r2SCAN meta-GGA predicts that Ga3 Ti5 (P63/mcm) has an average volume of titanium atoms by Bader partitioning of 12.7 Å3 and an average volume of gallium atoms by Bader partitioning of 22.8 Å3.

r2SCAN meta-GGA gives Ba2 Ge1 Zn2 (C2/m) an average volume of barium atoms by Bader partitioning of 31.4 Å3, an average volume of zinc atoms by Bader partitioning of 29.7 Å3 and an average volume of germanium atoms by Bader partitioning of 32.8 Å3.